First-principles data

Task: estimate the r2SCAN+rVV10 on rev-vdW-DF2 geometries result for an ordered monolayer of the sulfonic acid C18H38O3S (R-SO3H → RSO3* + ½ H2, R = octadecyl) on (111) face of bare copper (4.55 molecules per nm², 1 per cell) (remark: this kind of calculation missed its lab check; such changes were mostly too negative).
Answer: work function shift ΔΦ on coating -1.51 eV